formula; system; theory; remark; result
α-AlF3(01-12) with one added AlF3 unit; reaction Al* + 3 F* + 3 Hacnac(g) → Al(acnac)3(g) + 3 HF(g) (acnac = 4-iminopent-2-en-2-olate) at the added Al atom (originally bonded to 5 F), 1.92 nm² cell; rev-vdW-DF2//r2SCAN+rVV10; r2SCAN+rVV10 missed its lab check on which materials etch; overall reaction energy per atom removed 2.66 eV
4H-SiC(0001), with one OH on each top Si atom; "band of the O-H stretch of hydrogen-bonded OH bonded to Si (the 2nd highest in wavenumber of 3 such; one mode per cell) at the reacting site after the step O-H* + Hf(NMe2)4 → O-Hf(NMe2)3* + HNMe2, 1.0 nm² cell"; rev-vdW-DF2; "an idealized termination; the product may have lower forms"; average length of the bonds undergoing the stretching vibration 0.992 Å